DFT results

Calculations on the point defect Li_Al in AlN (charge +1, spin 3/2, about C3v symmetry, nucleus: N with 4 Al at 1.87 to 1.94 Å, 3.13 Å from the atom with the most spin) with DD-PBE0 on HSE06 geometries yield an isotropic part of the nitrogen-14 hyperfine tensor of 0.48 MHz, a ¹⁴N anisotropic hyperfine constant b (A∥ = a + 2b) of 0.26 MHz, a quadrupolar coupling constant CQ for nitrogen-14 of 0.29 MHz and a Voronoi atomic spin population ρ of 0.026 electrons.